DFT results

- Ga3La2Sc (No. 123): r2SCAN formation energy -0.6 eV atom⁻¹
- AlCuLa2 (No. 25): r2SCAN formation energy -0.2 eV atom⁻¹
- MoHfB4 (No. 71): HSE06 formation energy -0.7 eV atom⁻¹
- Tl3KSr2O4 (No. 8): r²SCAN+D3(BJ) formation energy -1.8 eV atom⁻¹
- ZnCu2Ni (No. 225): WC formation energy -0.1 eV atom⁻¹
- SnCuSr (No. 194): LDA formation energy -0.4 eV atom⁻¹
- AlCuPt2 (No. 65): PET-OMAD-S (machine-learned potential) formation energy -0.7 eV atom⁻¹
- In4AlGaN4Sb2 (P1): MACE-MPA-0 (machine-learned potential) formation energy -0.1 eV atom⁻¹
- SnAu2Ba (No. 166): r2SCAN formation energy -0.6 eV atom⁻¹
- Y4Sr2BaO9 (No. 146): PBEsol formation energy -3.3 eV atom⁻¹
- GaTi (No. 63): PET-MAD-S 1.6 (machine-learned potential) formation energy -0.5 eV atom⁻¹
- PdRu3Zr2Si3 (No. 38): PBEsol formation energy -0.8 eV atom⁻¹
- Pt5CdSb (No. 123): r2SCAN formation energy -0.3 eV atom⁻¹
- BaSr3Ag4Se6 (Cm): HSE06 formation energy -1.4 eV atom⁻¹
- AlV4MgC2 (No. 187): r²SCAN+SOC formation energy -0.5 eV atom⁻¹
- ZnGa3Si4 (Imm2): PET-OMAD-S (machine-learned potential) formation energy 0.2 eV atom⁻¹
- Ca2Sr2BaO5 (No. 12): HSE06 formation energy -2.8 eV atom⁻¹
- Zn5SeTe4 (I-4m2): r²SCAN+D3(BJ)+SOC (remark: doubtful: it includes the strain energy of another functional's geometry) formation energy -0.6 eV atom⁻¹
- B4PAs2Sb (Pmm2): r2SCAN formation energy 0.0 eV atom⁻¹
- Ta3Ti3Ge2Si (P-62m): HSE06 formation energy -0.6 eV atom⁻¹
- GaAgSeTe (No. 24): SevenNet-l3i5 (machine-learned potential) formation energy -0.4 eV atom⁻¹
- SnSc2CaO6 (No. 146): LDA formation energy -3.2 eV atom⁻¹
- Ti4Ga2CN (P-3m1): optB88-vdW (remark: doubtful: it includes the strain energy of another functional's geometry) formation energy -1.1 eV atom⁻¹
- AlScO3 (No. 155): PBEsol formation energy -3.3 eV atom⁻¹